{"formula": "rhombohedral Zn2CdMg2O5", "sg": "R3m", "xc": "r2SCAN", "formation enthalpy [eV per atom]": -2.00}
{"formula": "TaPdAl", "sg": "I4mm", "xc": "HSE06", "formation enthalpy [eV per atom]": -0.65}
{"formula": "AgCu4Sn", "sg": "F-43m", "xc": "HSE06", "remark": "doubtful: it includes the strain energy of another functional's geometry", "formation enthalpy [eV per atom]": 0.00}
{"formula": "trigonal Al2TaTi3C2", "sg": "P3m1", "xc": "PET-MAD-S 1.6 (machine-learned potential)", "formation enthalpy [eV per atom]": -0.79}